DFT results

Crystal  Space group  System  Theory  V/N [Å³/atom]
CdZnMg4O6  Pm, monoclinic  ε_biax = -0.5% in the (001) plane  DFT-r2SCAN  10.0